Calculated properties

cubic Y$_2$O$_3$ [Ia$\bar{3}$], Mn substitutional on Y, site 8a at 0 0 0
functional: HSE06
trap level E_t − E_v (+2/+1): 0.18 eV
trap depth E_c − E_t (+2/+1): 5.47 eV
trap level E_t − E_v (+1/0): 1.84 eV
donor ionization energy (+1/0): 3.81 eV
acceptor ionization energy (0/−1): 2.60 eV
trap depth E_c − E_t (0/−1): 3.05 eV

polar orthorhombic HfO2 [Pca2_1], (Mg_{Hf}–H_{i}) defect complex
functional: HSE06
remark: shallow levels aren't counted
lower limit of the stable charge-state range: -3 e

Si2ON2 [Cmc2_1], point defect S_{O}
functional: r²SCAN with HSE06 band edges
number of unpaired electrons (q = +1): 1
number of unpaired electrons (q = 0): 0.00
number of unpaired electrons (q = -2): 0.00

K3Au3Sb2 [R-3m], Te on Sb's site, in the growth that favours it most
functional: r²SCAN+rVV10 with HSE06 band edges
energy of formation for net charge +1 with the electron chemical potential at the VBM: -0.24 eV
energy of formation for net charge 0 with the electron chemical potential at the VBM: 1.14 eV
energy of formation for net charge -1 with the electron chemical potential at the VBM: 2.64 eV

(10-11) Ag3CuO2 surface [R-3m], terminated by a half-occupied layer of Ag, with O beneath
functional: r²SCAN
specific surface energy: 0.69 J m⁻²

wurtzite ZnO [P63mc], Mg on Zn's site next to Mg on Zn's site
functional: HSE06
complex binding energy for Fermi level at the valence band maximum (energy cost of separating the pair): -0.01 eV
complex binding energy for Fermi level in the middle of the gap (energy cost of separating the pair): -0.01 eV
complex binding energy for Fermi level at the conduction band minimum (energy cost of separating the pair): -0.01 eV
complex binding energy for neutral defects (energy cost of separating the pair): -0.01 eV

(111) Ca2Pd2Ge surface [Fdd2], terminated by a half-occupied layer of CaPd, with Ca beneath
functional: r²SCAN
surface energy γ̄ (mean of top and bottom surfaces): 1.00 J m⁻²
average isotropic surface stress (positive = tensile): 1.1 N/m

alpha-Al2O3 [R-3c], Cl on O's site next to Zr on Al's site
functional: PBE0
trap level E_t − E_v (+2/+1): 5.83 eV
trap level E_t − E_v (+1/0): 7.02 eV

(101) BaTa4O6 surface [P4/mmm], TaO2-terminated, with TaO2 and BaTa beneath
functional: r²SCAN
work function φ: 3.51 eV

CaY2S4 [Pnma], Tb on Ca's site, in the growth that favours it most
functional: r²SCAN with HSE06 band edges
remark: further charges may be stable
energy of formation for net charge +1 with the electron chemical potential at the VBM: -2.44 eV
energy of formation for net charge 0 with the electron chemical potential at the VBM: -0.01 eV

(001) tetragonal spinel CuCr2O4 surface, terminated by a half-occupied layer of Cu, with Cr2O4 beneath, from the bulk band edges
functional: HSE06
ionisation energy: 5.81 eV

LiBH4·H2O [P2_1/c]
functional: HSE06
calculated E_g (monolayer): 7.34 eV